First-principles data

[r2SCAN+D3(BJ)] monoclinic PNO2F6 in C2/m: heat of formation = -1.97 eV per atom
[HSEsol] tetragonal LaMnSi in P4/nmm: magnetic moment = 1.10 μB per atom [experiment: saturation moment per atom 0.08 μB (PbFCl type)]